DFT results

Ta3W13 in Amm2, neutral missing tantalum atom (next to 1 Ta and 7 W), supercell of 32 atoms
functional: HSE12s
mean density of states in a window of roughly ±0.4 eV centred on E_F: 0.411 states/eV per atom